α-cristobalite SiO2(101) with 4.9 Q³ silanols/nm², C atom (bonded to 3 H and C; one of 3 alike) of intact adsorbed Sc(MeCp)3, coverage 0.61 per nm² by r2SCAN on r2SCAN+rVV10 geometries (remark: partly dissociated, with a bond stretched by over 18%) => ground-state q_Bader(C) 0.04 e, q_Bader(C) with the core hole (hole charge included) -1.12 e, increase in the adsorbate's Bader electron population with the core hole (an overestimate of the charge transfer) 0.06, range (max − min) of C 1s shifts over like atoms in the initial-state approximation 0.38 eV
the gas-phase protolysis Mo(OH)2F4 + H2O → Mo(OH)3F3 + HF by ωB97M-V//ωB97X-D3(BJ) (remark: this method missed its lab check on activation energies) => activation enthalpy ΔH‡ at 298 K for the singlet pathway from isolated reactants 42.5 kJ/mol
clean m-HfO2(-111), N atom (bonded to 2 C and Zr, and to Hf of the surface; N-C 1.46 to 1.48 Å, N-Zr 2.37 Å, N-surface Hf 2.37 Å) of intact adsorbed ZrCp(NMe2)3, coverage 0.76 per nm² by r2SCAN ΔSCF on r2SCAN+rVV10 geometries (remark: not checked against measurements) => N 1s core-level binding-energy shift relative to N bonded to 2 C and Zr in gaseous ZrCp(NMe2)3, averaged over 3 such atoms 0.41 eV, initial-state part of the N 1s shift (relative to N bonded to 2 C and Zr in gaseous ZrCp(NMe2)3, a mean over 3 such atoms) 1.44 eV, final-state (screening) part of the N 1s shift (relative to N bonded to 2 C and Zr in gaseous ZrCp(NMe2)3, a mean over 3 such atoms) -1.03 eV
amorphous indium gallium oxide with an atomic In:Ga ratio of 2:1, 12 O atoms (those within 4 Å of the defect) at an O vacancy (charge +2; the missing O was bonded to 3 In; nearest metals In at 2.3 Å, In at 2.6 Å, Ga at 2.9 Å, In at 3.3 Å and Ga at 3.4 Å) by r2SCAN (remark: not checked against measurements; a learned potential made the glass; without the cell's charged background, about 0.2 eV higher per unit of positive charge) => mean initial-state chemical shift in O 1s binding energy with respect to the same sites in the defect-free host 0.10 eV
amorphous 4:1:1 indium-gallium-zinc oxide, O atom (bonded to 4 In; to 3 In without the defect; 3.75 Å from the defect) at interstitial H (charge +1; as a hydroxyl; nearest metals Ga at 2.7 Å, Ga at 2.7 Å, In at 2.8 Å, In at 2.8 Å and In at 3.0 Å) by LAK on r2SCAN geometries (remark: such values missed their lab check; a learned potential made the glass; the sign means little, as η is near 1) => ¹⁷O quadrupole coupling constant (C_Q) -1.88 MHz
vacant N site near the boundary between HfO2 and GaN(0001), 1.5 Å into the GaN from interface 1, the Ga face, (0001), of GaN against HfO2 by r2SCAN (remark: one site in one model; the defect moves or rebonds away from this site; includes a wider rearrangement of the stack; the same calculation in HSE06 missed its lab check) => defect transition level (+3/+1) above E_V of GaN 1.07 eV
wurtzite AlN (space group P63mc, No. 186), As-on-Al substitution (AsAl), net spin 1 μB at charge +1 and 0 μB at charge 0 by DD-r2SCAN (remark: one charge is never the lowest (negative U)) => configuration-coordinate difference ΔQ between the q = +1 and q = 0 equilibrium geometries 4.40 amu^½ Å, max. atomic displacement, +1/0 0.84 Å
gas-phase addition pathway from MoOCl4 + H2S to Mo(OH)(SH)Cl4 by ωB97M-V//ωB97X-D3(BJ) (remark: not checked against measurements) => ΔH_rxn at 298 K 90.5 kJ/mol, free enthalpy of reaction Δ_rG at 100 °C and 1 bar 145.0 kJ/mol, free enthalpy of reaction Δ_rG at 200 °C and 1 bar 159.6 kJ/mol, free enthalpy of reaction Δ_rG at 300 °C and 1 bar 174.0 kJ/mol, free enthalpy of reaction Δ_rG at 400 °C and 1 bar 188.1 kJ/mol